Simulation summary

monoclinic V$_{4}$CaO$_{8}$ in C2/m, no. 12; r2SCAN+U; hole effective mass along the a axis: 0.99 m0; hole effective mass along b: 3.2 m0; out-of-plane hole effective mass (⊥ ab): 19 m0
KTi3Si2O(PO4)6 in P-31c; r2SCAN+U; net magnetic moment μ: 0.03 μB/atom
orthorhombic Ag$_{3}$PdSr$_{2}$ in Pmm2, no. 25; DFT-r2SCAN (remark: metallic, and in good metals electrons carry most of the heat); bulk modulus divided by modulus of rigidity: 2.71; longitudinal speed of sound: 3.27 km s⁻¹; transverse acoustic velocity: 1.63 km s⁻¹; average sound velocity: 1.82 km s⁻¹; θ$_{D}$: 184 K; κ$_{ph}$,min: 0.42 W/m-K
monoclinic W$_{2}$GdKO$_{8}$; DFT-r2SCAN; C$_{11}$: 132 GPa; C$_{12}$: 63.2 GPa; C$_{13}$: 74.9 GPa; C$_{22}$: 170 GPa; C$_{23}$: 88.8 GPa; C$_{33}$: 162 GPa
K6MgO4 in P63mc; DFT-r2SCAN; bulk modulus divided by modulus of rigidity: 1.93; longitudinal speed of sound: 5.00 km s⁻¹; transverse acoustic velocity: 2.77 km s⁻¹; average sound velocity: 3.09 km s⁻¹; θ$_{D}$: 348 K; κ$_{ph}$,min: 0.84 W/m-K
orthorhombic Ba$_{2}$GeS$_{3}$F$_{2}$ in Pnma, no. 62; DFT-r2SCAN; formation energy: -2.45 eV/atom
orthorhombic MnCa$_{2}$P$_{2}$ in Ibam, no. 72; DFT-r2SCAN; calcium electric field gradient (V$_{zz}$): -1.38 ×10²¹ V/m²; electric field gradient asymmetry η at the calcium nucleus: 0.44; magnitude of the Ca quadrupole coupling constant: 1.36 MHz; highest NQR transition frequency for Ca: 0.287 MHz; manganese electric field gradient (V$_{zz}$): 1.87 ×10²¹ V/m²; electric field gradient asymmetry η at the manganese nucleus: 0.71
Mg2Ag5Ga in Pbam; DFT-r2SCAN; reflectance at 450 nm: 72 %; reflectance at 550 nm: 78 %; reflectance at 633 nm: 77 %; reflectance at 650 nm: 77 %
tetragonal Rh$_{4}$La$_{2}$CaSb$_{3}$ in P$\bar{4}$m2, no. 115; DFT-r2SCAN; (ρλ)_max (worst transport axis): 37.4 ×10⁻¹⁶ Ω m²; transport spin polarization: 17 %
orthorhombic Cu$_{2}$PdHf in Pmmn, no. 59; DFT-r2SCAN; average Bader volume per Hf atom: 12.9 Å³; average Bader volume per Pd atom: 18.2 Å³; average Bader volume per Cu atom: 13.7 Å³
VW5Ir6 in Immm; DFT-r2SCAN; CIELAB lightness: 80; a* (CIELAB colour): -1; CIELAB b*: -3; metric chroma C*$_{ab}$: 3
orthorhombic Al$_{2}$Ni$_{8}$As in Immm, no. 71; DFT-r2SCAN; CIELAB lightness: 80; a* (CIELAB colour): 1; CIELAB b*: 7; metric chroma C*$_{ab}$: 7
Rb2Ni2PdS4 in Fmmm; DFT-HSE06; calculated VBM–CBM gap: 2.14 eV
orthorhombic Fe$_{10}$YSi$_{2}$ in Immm, no. 71; DFT-r2SCAN; Bader partial charge averaged over Y sites: 1.65 e; Bader partial charge averaged over Fe sites: -0.05 e; Bader partial charge averaged over Si sites: -0.59 e
rhombohedral PdMnTi$_{2}$Sb$_{2}$ in R3m, no. 160; DFT-r2SCAN; average Bader volume per Ti atom: 12.2 Å³; average Bader volume per Mn atom: 15.3 Å³; average Bader volume per Pd atom: 21.5 Å³; average Bader volume per Sb atom: 27.1 Å³
WPtAu in P4/nmm; DFT-r2SCAN; C$_{11}$: 413 GPa; C$_{12}$: 137 GPa; C$_{13}$: 161 GPa; C$_{33}$: 279 GPa; C$_{44}$: 37.1 GPa; C$_{66}$: 34.7 GPa
tetragonal Cu$_{8}$Pd in I4/mmm, no. 139; DFT-r2SCAN; reflectance at 450 nm: 57 %; reflectance at 550 nm: 64 %; reflectance at 633 nm: 71 %; reflectance at 650 nm: 72 %
tetragonal BeNa$_{2}$SiS$_{4}$ in I$\bar{4}$, no. 82; DFT-r2SCAN; average Bader volume per Na atom: 9.9 Å³; average Bader volume per Be atom: 2.1 Å³; average Bader volume per Si atom: 5.8 Å³; average Bader volume per S atom: 33.2 Å³
tetragonal PtRhMo in I4mm, no. 107; DFT-r2SCAN; interband ε$_{2}$ at 3 eV: 22; interband ε$_{2}$ at 5 eV: 7.6
tetragonal Rh$_{3}$Ti$_{2}$Mg in P4/mmm, no. 123; DFT-r2SCAN; unscreened plasma frequency: 3.48 eV; root mean square (RMS) electron velocity on the Fermi surface: 3.43 ×10⁵ m/s; ρ·λ: 14.8 ×10⁻¹⁶ Ω m²; ω$_{p}$,min: 1.98 eV; largest intraband plasma frequency: 4.03 eV; resistivity scaling figure of merit ρλ for the best axis: 11.0 ×10⁻¹⁶ Ω m²
monoclinic ordered K$_{1.5}$Na$_{0.5}$CuP in Pm, no. 6; DFT-r2SCAN; cell volume per atom: 24.6 Å^3/atom
monoclinic Y$_{3}$TbS$_{6}$ in P2$_{1}$/m, no. 11; DFT-r2SCAN; hole effective mass along [10$\bar{1}$]: 0.37 m0; hole effective mass along b: 1.8 m0; m*$_{h}$ (3° off [101]): 2.2 m0
Ba2Ca6Ir in Fm-3m; DFT-r2SCAN; net magnetic moment μ: 0.13 μB/atom
AgAu4Bi in F-43m; DFT-r2SCAN; density of states at the Fermi level with spin-orbit coupling: 0.25 per eV per atom